Simulation summary

According to r2SCAN, the Mössbauer signal from 151Eu nuclei in Pb3Pt2RhEuLa2 (No. 38) has an isomer shift against EuF3 (Eu) of -7.7 mm/s, a quadrupole coupling (Eu) of 3.83 mm/s, a field gradient Vzz (Eu) of 3.04 ×10²¹ V/m² and a field gradient's asymmetry (Eu) of 0.08.
At the r2SCAN+rVV10 level, the 151Eu Mössbauer spectrum of RbKEu2Bi2 (P4mm) shows an isomer shift against EuF3 (Eu) of -9.4 mm/s, a quadrupole coupling (Eu) of 4.44 mm/s, a field gradient Vzz (Eu) of 3.53 ×10²¹ V/m² and a field gradient's asymmetry (Eu) of 0.03.
At the r2SCAN+rVV10 level, the Mössbauer signal from 151Eu nuclei in Mn2EuO8 (No. 164) shows an isomer shift against EuF3 (Eu) of -3.7 mm/s.
According to r2SCAN+rVV10, the 151Eu Mössbauer spectrum of Cs2EuCl4 (I4/mmm) has an isomer shift against EuF3 (Eu) of -12.9 mm/s, a quadrupole coupling (Eu) of -2.19 mm/s, a field gradient Vzz (Eu) of -1.75 ×10²¹ V/m² and a field gradient's asymmetry (Eu) of 0.00.
According to r2SCAN, the Mössbauer signal from 151Eu nuclei in Al8Cu4Eu (No. 139) has an isomer shift against EuF3 (Eu) of -7.0 mm/s, a quadrupole coupling (Eu) of 2.22 mm/s, a field gradient Vzz (Eu) of 1.77 ×10²¹ V/m² and a field gradient's asymmetry (Eu) of 0.00.
According to r2SCAN, the 151Eu Mössbauer spectrum of SrEu(CN2)I2 (Cm) has an isomer shift against EuF3 (Eu) of -13.3 mm/s, a quadrupole coupling (Eu) of 9.85 mm/s, a field gradient Vzz (Eu) of 7.84 ×10²¹ V/m² and a field gradient's asymmetry (Eu) of 0.72.
According to r2SCAN, the Mössbauer signal from 151Eu nuclei in double perovskite TaHoEu2O6 has an isomer shift against EuF3 (Eu) of -12.2 mm/s, a quadrupole coupling (Eu) of -13.34 mm/s, a field gradient Vzz (Eu) of -10.6 ×10²¹ V/m² and a field gradient's asymmetry (Eu) of 0.14.
At the r2SCAN level, the Mössbauer signal from 151Eu nuclei in AgEuSeF (No. 129) shows an isomer shift against EuF3 (Eu) of -13.3 mm/s, a quadrupole coupling (Eu) of 7.48 mm/s, a field gradient Vzz (Eu) of 5.95 ×10²¹ V/m² and a field gradient's asymmetry (Eu) of 0.00.
According to r2SCAN, the 151Eu Mössbauer spectrum of EuPtIn (Pnma) has an isomer shift against EuF3 (Eu) of -6.4 mm/s, a quadrupole coupling (Eu) of 8.74 mm/s, a field gradient Vzz (Eu) of 6.95 ×10²¹ V/m² and a field gradient's asymmetry (Eu) of 0.05.
At the r2SCAN level, the Mössbauer signal from 151Eu nuclei in ScEuGe (No. 139) shows an isomer shift against EuF3 (Eu) of -8.1 mm/s, a quadrupole coupling (Eu) of -2.39 mm/s, a field gradient Vzz (Eu) of -1.90 ×10²¹ V/m² and a field gradient's asymmetry (Eu) of 0.00.
At the r2SCAN level, the Mössbauer signal from 151Eu nuclei in BiEuBa2O6 (No. 2) shows an isomer shift against EuF3 (Eu) of 2.6 mm/s.
At the r2SCAN level, the 151Eu Mössbauer spectrum of EuPdSbO6 (P-31c) shows an isomer shift against EuF3 (Eu) of 0.9 mm/s.
At the r2SCAN level, the Mössbauer signal from 151Eu nuclei in EuKRb2F6 (No. 14) shows an isomer shift against EuF3 (Eu) of 2.3 mm/s.
According to r2SCAN, the Mössbauer signal from 151Eu nuclei in Ag2EuBaSe2F2 (No. 99) has an isomer shift against EuF3 (Eu) of -13.9 mm/s, a quadrupole coupling (Eu) of 10.25 mm/s, a field gradient Vzz (Eu) of 8.15 ×10²¹ V/m² and a field gradient's asymmetry (Eu) of 0.00.
According to r2SCAN, the Mössbauer signal from 151Eu nuclei in V2EuO6 (No. 12) has an isomer shift against EuF3 (Eu) of -5.5 mm/s.
According to r2SCAN+rVV10, the 151Eu Mössbauer spectrum of EuGe2I6 (C2/m) has an isomer shift against EuF3 (Eu) of -12.7 mm/s, a quadrupole coupling (Eu) of -4.68 mm/s, a field gradient Vzz (Eu) of -3.72 ×10²¹ V/m² and a field gradient's asymmetry (Eu) of 0.60.
According to r2SCAN, the Mössbauer signal from 151Eu nuclei in EuC2 (No. 15) has an isomer shift against EuF3 (Eu) of -8.5 mm/s, a quadrupole coupling (Eu) of 9.22 mm/s, a field gradient Vzz (Eu) of 7.33 ×10²¹ V/m² and a field gradient's asymmetry (Eu) of 0.36.
According to r2SCAN, the Mössbauer signal from 151Eu nuclei in Ag5Eu (No. 191) has an isomer shift against EuF3 (Eu) of -9.6 mm/s, a quadrupole coupling (Eu) of 11.03 mm/s, a field gradient Vzz (Eu) of 8.78 ×10²¹ V/m² and a field gradient's asymmetry (Eu) of 0.00.
According to r2SCAN, the Mössbauer signal from 151Eu nuclei in Eu3RbF10 (No. 225) has an isomer shift against EuF3 (Eu) of 2.1 mm/s.
According to r2SCAN+rVV10, the Mössbauer signal from 151Eu nuclei in EuK2P2S7 (No. 5) has an isomer shift against EuF3 (Eu) of -4.9 mm/s.
According to r2SCAN, the Mössbauer signal from 151Eu nuclei in Re6Eu2S11 (No. 167) has an isomer shift against EuF3 (Eu) of -13.5 mm/s, a quadrupole coupling (Eu) of -11.47 mm/s, a field gradient Vzz (Eu) of -9.12 ×10²¹ V/m² and a field gradient's asymmetry (Eu) of 0.00.
At the r2SCAN level, the 151Eu Mössbauer spectrum of EuIr2Ga8 (Pbam) shows an isomer shift against EuF3 (Eu) of -10.5 mm/s, a quadrupole coupling (Eu) of -10.32 mm/s, a field gradient Vzz (Eu) of -8.21 ×10²¹ V/m² and a field gradient's asymmetry (Eu) of 0.36.
At the r2SCAN+rVV10 level, the Mössbauer signal from 151Eu nuclei in Au2EuSrSb2 (No. 164) shows an isomer shift against EuF3 (Eu) of -11.6 mm/s, a quadrupole coupling (Eu) of 1.04 mm/s, a field gradient Vzz (Eu) of 0.83 ×10²¹ V/m² and a field gradient's asymmetry (Eu) of 0.00.
According to r2SCAN, the 151Eu Mössbauer spectrum of Na8EuSn6 (P21/m) has an isomer shift against EuF3 (Eu) of -10.9 mm/s, a quadrupole coupling (Eu) of -5.07 mm/s, a field gradient Vzz (Eu) of -4.03 ×10²¹ V/m² and a field gradient's asymmetry (Eu) of 0.41.
According to r2SCAN+rVV10, the Mössbauer signal from 151Eu nuclei in Lu2EuTe4 (No. 10) has an isomer shift against EuF3 (Eu) of -11.8 mm/s, a quadrupole coupling (Eu) of -5.93 mm/s, a field gradient Vzz (Eu) of -4.72 ×10²¹ V/m² and a field gradient's asymmetry (Eu) of 0.38.
At the r2SCAN level, the Mössbauer signal from 151Eu nuclei in IrEu2CaO6 (No. 14) shows an isomer shift against EuF3 (Eu) of -3.9 mm/s.
At the r2SCAN level, the Mössbauer signal from 151Eu nuclei in EuCe2S2F4 (No. 139) shows an isomer shift against EuF3 (Eu) of -12.0 mm/s, a quadrupole coupling (Eu) of -3.26 mm/s, a field gradient Vzz (Eu) of -2.59 ×10²¹ V/m² and a field gradient's asymmetry (Eu) of 0.20.
According to r2SCAN+rVV10, the Mössbauer signal from 151Eu nuclei in EuGe3I8 (No. 156) has an isomer shift against EuF3 (Eu) of -12.2 mm/s, a quadrupole coupling (Eu) of -5.09 mm/s, a field gradient Vzz (Eu) of -4.05 ×10²¹ V/m² and a field gradient's asymmetry (Eu) of 0.00.
According to r2SCAN, the 151Eu Mössbauer spectrum of EuCo2Ga3 (Cmcm) has an isomer shift against EuF3 (Eu) of -9.0 mm/s, a quadrupole coupling (Eu) of -14.67 mm/s, a field gradient Vzz (Eu) of -11.7 ×10²¹ V/m² and a field gradient's asymmetry (Eu) of 0.02.
According to r2SCAN, the Mössbauer signal from 151Eu nuclei in EuP5O14 (No. 14) has an isomer shift against EuF3 (Eu) of 1.3 mm/s.
According to r2SCAN, the Mössbauer signal from 151Eu nuclei in Pd4AcEu (No. 216) has an isomer shift against EuF3 (Eu) of -6.1 mm/s and a quadrupole coupling (Eu) of 0.00 mm/s.
At the r2SCAN level, the 151Eu Mössbauer spectrum of EuCuScS3 (Cmcm) shows an isomer shift against EuF3 (Eu) of -12.2 mm/s, a quadrupole coupling (Eu) of 4.67 mm/s, a field gradient Vzz (Eu) of 3.72 ×10²¹ V/m² and a field gradient's asymmetry (Eu) of 0.69.